DFT-r2SCAN run on tetragonal Sr2Pt7ZnP3 (space group I-4m2) finished: density of states at the Fermi level with spin-orbit coupling = 0.38 per eV per atom
DFT-r2SCAN run on monoclinic NaGeH (space group P21/m) finished: principal EFG component Vzz at the Na site = -0.60 ×10²¹ V/m², quadrupole asymmetry parameter for sodium = 0.37, magnitude of e²qQ/h at the Na site = 1.50 MHz, highest nuclear quadrupole resonance frequency of sodium = 0.766 MHz, principal EFG component Vzz at the Ge site = -8.97 ×10²¹ V/m², quadrupole asymmetry parameter for germanium = 0.59